r2SCAN+D4+SOC gives In2SbP (Cm) (remark: doubtful: it includes the strain energy of another functional's geometry) a ΔH_f of -0.2 eV per atom. r²SCAN gives Ag₈TeF₆ (R-3) a ΔH_f of -1.0 eV per atom. r²SCAN predicts that ZrPt2Se3Te3 (P3m1) (remark: doubtful: it includes the strain energy of another functional's geometry) has a ΔH_f of -0.6 eV per atom. GGA-PBEsol predicts that Sc₅AlN₆ (P-3m1) has a ΔH_f of -1.9 eV per atom. LDA gives CaCdHf₂O₆ (Imm2) (remark: doubtful: it includes the strain energy of another functional's geometry) a ΔH_f of -3.3 eV per atom. OFR2 predicts that Pd₂AgSn (P4/mmm) has a ΔH_f of -0.3 eV per atom. r2SCAN+D3(BJ) gives Ir₂CuGa (Fm-3m) a ΔH_f of -0.2 eV per atom. GGA-PBEsol predicts that W2TaB2 (P4/mbm) has a ΔH_f of -0.4 eV per atom. GGA-PBEsol gives HfRhCuZn (I-4m2) a ΔH_f of -0.4 eV per atom. rVV10 gives TiVCSi (P-3m1) a ΔH_f of -0.6 eV per atom. GGA-PBEsol gives Sn₂GeSiO₈ (Imm2) a ΔH_f of -1.9 eV per atom. RPA@r2SCAN predicts that CsNaH₂ (R3m) has a ΔH_f of -0.2 eV per atom.